Computed values

LAK run on Ti4Pt4Sn3Si (P-43m) (remark: doubtful: it includes the strain energy of another functional's geometry) finished: energy of mixing from TiPtSn and TiPtSi in the F-43m structure = 19.47 meV/atom